formula; theory; remark; substitutional N energy relative to the most stable N site there [eV]; energy of the N interstitial relative to the lowest-energy N configuration there [eV]
N diffusion along the Σ = 5 symmetrical [001] tilt boundary on the (310) plane in body-centred cubic W; r2SCAN; this method missed its lab check; 1.91; 0.00